alpha-Si3N4 in P31c, No. 159, arsenic interstitial, chemical potentials referenced to the elemental phases; DFT-HSE06 (remark: a lower state may be missing; not checked against measurements); defect formation energy with E_F halfway between the VBM and CBM: 5.66 eV; q minimizing the formation energy E_f(q) at E_F = E_g/2 above the VBM: 0.00 e; defect formation energy at the valence band maximum (q = +3): 0.25 eV; defect formation energy at the valence band maximum (q = +2): 0.96 eV; defect formation energy at the valence band maximum (q = +1): 2.95 eV; defect formation energy at the valence band maximum (q = 0): 5.66 eV